Crystal, Symmetry, Case, Method, Remark, Formation enthalpy [eV]
Bi2Sb2S3Te3, Cm, "neutral Bi-site vacancy (next to 6 S), 30-atom cell, from the pure elements", DFT (LDA), doubtful: it includes the strain energy of another functional's geometry, 2.69